Simulation summary

- SiAs, sheet: mBEEF electron affinity 3.78 eV
- Ga2O7Si2 (space group P21/c): DFT-PBEsol elastic Debye temperature 581.9 K